DFT results

In2AlGa2P3S3 (Pmm2, #25) was studied in r2SCAN, where its mean atomic volume equals 23.2 Å³/atom.
Within r2SCAN+D3(BJ), Rb3O4F (I4/mmm) is found to have a density of states within about 0.2 eV of the Fermi energy of 1.440 states/eV per atom.
Within r2SCAN, a neutral Cd-on-Zn antisite (site 3 of 5) in Cd3Zn5S5Se3 (Cm) (32-atom cell) is found to have a mean outward NN displacement Δr around the defect of 0.142 Å and a greatest distance moved by any host atom of 0.165 Å.
Within r2SCAN, a (100)-oriented Ba2HfS2Se2 surface (I4/mmm, #139) (9.8 Å thick layer) is found to have an ionisation energy of 4.65 eV.
Li substituting for Si in Lu2Si2O7 (C2/m) (1 in 6) was studied in DD-r2SCANH, where its theoretical energy gap between occupied and unoccupied states equals 3.036 eV, its total magnetization of the cell equals 3 μB and its largest atomic spin magnetic moment equals 0.801 μB.
Within PBEsol, a neutral gallium interstitial in Ga2Sn2Bi (I4/mmm, #139) (25 atoms per supercell) is found to have a density of states within about 0.4 eV of the Fermi energy of 0.472 states/eV per atom.
Within HSE12, Ni3Fe (P63/mmc) is found to have a density of states within about 0.4 eV of the Fermi energy of 0.257 states/eV per atom, an electron spin polarization in an energy window around EF of -31.84 % and a largest atomic spin magnetic moment of 3.521 μB. Experiment gives Fe0.25Ni0.75 (Pm-3m) an ordered moment of 3.1 μB (single crystal, for Fe, 300 K, atomically ordered, neutron scattering).
a (101)-oriented CaRhAsF surface (P4/nmm, #129) (10.8 Å thick layer) was studied in r2SCAN, where its density of states within about 0.2 eV of the Fermi energy equals 0.209 states/eV per atom.